Computed values

We ran r2SCAN with spin–orbit coupling on cubic Nb6SnV in #200 and found that its spin magnetisation is 0.06 T.
When tetragonal O4VY in #125 is calculated with r²SCAN, the electron mass (in the ab plane) is 1.7 m_e and the electron mass (along c) is 1.2 m_e.
We ran r²SCAN on Mg3PdZn2 in P4/mmm and found that its states at the Fermi level per eV per atom of its element (Pd 4d) is 0.11 and its states at the Fermi level per eV per atom of its element (Zn 3d) is 0.004.
When monoclinic FHoMoO4 in #14 is calculated with r²SCAN, the hole mass (at 20° from [101]) is 2.1 m_e, the hole mass (along b) is 2.7 m_e and the hole mass (at 5° from [10−1]) is 23 m_e.
When monoclinic ordered SnSe0.5S0.5 in #11 is calculated with r2SCAN+rVV10, the mean electron effective mass is 0.29 electron masses.
When triclinic Ga2MnSSe3 in #1 is calculated with r²SCAN, the bulk modulus is 40 GPa.
When triclinic C6H14CuN4O12 in #2 is calculated with r2SCAN+rVV10, the nearest neighbours (O–H) is 0.97 Å, the nearest neighbours (N–H) is 1.02 Å, the nearest neighbours (C–O) is 1.22 Å and the nearest neighbours (Cu–O) is 1.95 Å.
We ran r²SCAN on Hf2TiCo2Si3 in Cmcm and found that its electrons per atom (filled shells, Si 3p) is 3.1 and its band centre from the Fermi level (filled shells, Si 3p) is -3.64 eV.